First-principles data

the study of a defect (r2SCAN+rVV10, against HSE06's band edges) gives Si_P in Mg2P2Se6 in R-3, rhombohedral a defect's formation energy in mid-gap, under the growth that favours it of 0.08 eV. the study of a defect (r2SCAN, against HSE06's band edges, with one trapped carrier's self-interaction removed) predicts that Mg_Ga in Ga2GeN4Zn in I-42m, tetragonal has a defect's formation energy in mid-gap, under the growth that favours it of 1.26 eV. the study of a defect (r2SCAN+rVV10, against HSE06's band edges, with one trapped carrier's self-interaction removed) predicts that N_S in GeS (germanium monosulfide) in P213, cubic has a defect's formation energy in mid-gap, under the growth that favours it of 1.57 eV. the study of a defect (r2SCAN, against HSE06's band edges) predicts that N on O's site in CaAl2O4 in P21/m has a defect's formation energy in mid-gap, under the growth that favours it of 1.77 eV. the study of a defect (r2SCAN, against HSE06's band edges) predicts that Ni on Cu's site in NaCuHgHfO4 in P-1 has a defect's formation energy in mid-gap, under the growth that favours it of 1.03 eV. the study of a defect (r2SCAN, against HSE06's band edges) predicts that Cu_i in ordered Ga0.25Al0.75N in I-42m, tetragonal has a defect's formation energy in mid-gap, under the growth that favours it of 4.17 eV and a mid-gap cost of interstitial Cu from its element of 4.12 eV. the study of a defect (r2SCAN, against HSE06's band edges) gives As_Se in Be3MgSe4 in P-4m2, tetragonal a defect's formation energy in mid-gap, under the growth that favours it of 0.74 eV. the study of a defect (r2SCAN+rVV10, against HSE06's band edges) predicts that interstitial H in Cu2BeSiTe4 in I-4 has a defect's formation energy in mid-gap, under the growth that favours it of 1.60 eV. the study of a defect (r2SCAN+rVV10, against HSE06's band edges, with one trapped carrier's self-interaction removed) gives Sn on Sb's site in YSb4I15 in P-1 a defect's formation energy in mid-gap, under the growth that favours it of 0.04 eV. the study of a defect (r2SCAN, against HSE06's band edges) predicts that C_N in AlGa6Ge3N13Zn3 in P63, hexagonal has a defect's formation energy in mid-gap, under the growth that favours it of 2.19 eV. the study of a defect (r2SCAN, against HSE06's band edges, with one trapped carrier's self-interaction removed) gives Li_i in AlBiCaO6Ti in R3, rhombohedral a defect's formation energy in mid-gap, under the growth that favours it of 2.00 eV and a mid-gap cost of interstitial Li from its element of -0.42 eV. the study of a defect (r2SCAN, against HSE06's band edges) predicts that Cl_i in CaMgNbO6Y in P21, monoclinic has a defect's formation energy in mid-gap, under the growth that favours it of 5.19 eV and a mid-gap cost of interstitial Cl from its element of 3.88 eV. the study of a defect (r2SCAN, against HSE06's band edges) gives N_O in HfO2Se2Zr in P21, monoclinic a defect's formation energy in mid-gap, under the growth that favours it of 0.34 eV. the study of a defect (r2SCAN, against HSE06's band edges) gives H_i in Cu3LaS3 in R-3c, rhombohedral a defect's formation energy in mid-gap, under the growth that favours it of 1.23 eV. the study of a defect (r2SCAN, against HSE06's band edges) gives H_i in AgHgITe in Pmma, orthorhombic a defect's formation energy in mid-gap, under the growth that favours it of 1.70 eV. the study of a defect (r2SCAN, against HSE06's band edges) predicts that Ga_i in Al2Ca3P4 in C2/c, monoclinic has a defect's formation energy in mid-gap, under the growth that favours it of 2.30 eV and an interstitial's formation energy in mid-gap, from its element of 2.25 eV.